Cu2GeS2Se (Imm2)
functional: MACE-MPA-0 (machine-learned potential)
formation energy: -0.3 eV per atom

As1 In1 S3 (Cmc2<sub>1</sub>)
functional: MACE-MPA-0+D3(BJ) (machine-learned potential)
formation energy: -0.4 eV per atom

TlCdFCl2 (P21/m)
functional: r2SCAN+rVV10
formation energy: -1.6 eV per atom

ordered Ga<sub>0.2</sub>Al<sub>0.8</sub>P<sub>0.4</sub>As<sub>0.6</sub> (I-4m2)
functional: PET-OMat-S (machine-learned potential)
formation energy: -0.5 eV per atom

Ge1 Ti1 V1 (P4/nmm)
functional: optB88-vdW
remark: doubtful: it includes the strain energy of another functional's geometry
formation energy: -0.5 eV per atom

Cd2 Mg1 O3 S1 Zn1 (Pm)
functional: r2SCAN
formation energy: -1.5 eV per atom

As1 Au1 C2 Mo4 (P-6m2)
functional: optB88-vdW
remark: doubtful: it includes the strain energy of another functional's geometry
formation energy: 0.0 eV per atom

Cd3 Pb1 S4 (Cm)
functional: r2SCAN
formation energy: -0.7 eV per atom

Cl1 La1 S1 (Pnma)
functional: r2SCAN
formation energy: -2.6 eV per atom

Cu1 Ge1 Sr1 (P6<sub>3</sub>/mmc)
functional: HSE06
formation energy: -0.4 eV per atom

Ba3 O7 Sc2 (I4/mmm)
functional: r2SCAN+rVV10
formation energy: -3.1 eV per atom

Cd1 O4 Se1 (Pmn2<sub>1</sub>)
functional: r2SCAN
formation energy: -1.0 eV per atom
measured: Cd1 O4 Se1 (phase not stated): formation enthalpy -151.3 kcal/mol (298 K)

half-Heusler MgAuSn
functional: RPA@r2SCAN
formation energy: -0.4 eV per atom

S2 Se4 Ta2 W1 (Cm)
functional: r2SCAN+D3(BJ)
formation energy: -1.0 eV per atom

Ga1 O2 Rb1 (I-42d)
functional: r2SCAN
formation energy: -2.0 eV per atom

L10 NiPd (P4/mmm)
functional: RPA@PBEsol
remark: doubtful: it includes the strain energy of another functional's geometry
formation energy: 0.0 eV per atom

P2 Ti1 Y1 (R-3m)
functional: r2SCAN+SOC
formation energy: -1.5 eV per atom

Ag2 Pb2 Se3 (C2/m)
functional: PET-OMat-S (machine-learned potential)
formation energy: -0.3 eV per atom

B4 Ti1 W3 (Pmm2)
functional: optB88-vdW
remark: doubtful: it includes the strain energy of another functional's geometry
formation energy: -0.5 eV per atom

Y6AlGaSe4 (C2/m)
functional: rMS-RPBEl
remark: doubtful: it includes the strain energy of another functional's geometry
formation energy: -1.4 eV per atom

Mn1 Pb1 Pd2 (Fm-3m)
functional: HSE06
formation energy: -0.5 eV per atom

Al4AsSb3 (Pmm2)
functional: PET-OMat-S (machine-learned potential)
formation energy: -0.2 eV per atom

C2 Sc3 (R-3m)
functional: PBEsol
formation energy: -0.5 eV per atom

Al3 Cu1 Ni2 Y3 (P-62m)
functional: TM
remark: doubtful: it includes the strain energy of another functional's geometry
formation energy: -0.5 eV per atom

ordered Al<sub>0.25</sub>In<sub>0.75</sub>P<sub>0.75</sub>Sb<sub>0.25</sub> (Pm)
functional: rSCAN
remark: doubtful: it includes the strain energy of another functional's geometry
formation energy: -0.4 eV per atom

Pd1 Rh1 V6 (Pm-3)
functional: HSE06
formation energy: -0.3 eV per atom

Ga1 La3 O1 (Pm-3m)
functional: mBEEF
remark: doubtful: it includes the strain energy of another functional's geometry
formation energy: -1.5 eV per atom

ordered Zn<sub>0.75</sub>Cd<sub>0.25</sub>Sb<sub>2</sub> (P1)
functional: PBEsol+D3(BJ)
remark: doubtful: it includes the strain energy of another functional's geometry
formation energy: 0.2 eV per atom

C3 V1 W2 (Cm)
functional: r2SCAN
formation energy: -0.2 eV per atom

Au2InCuSb2 (R3m)
functional: rev-vdW-DF2
remark: doubtful: it includes the strain energy of another functional's geometry
formation energy: 0.1 eV per atom

Al8 Fe3 Ru1 (Immm)
functional: r2SCAN
formation energy: -0.4 eV per atom

Ca4 S1 Se4 Sr2 Te1 (C2)
functional: PBEsol
formation energy: -2.0 eV per atom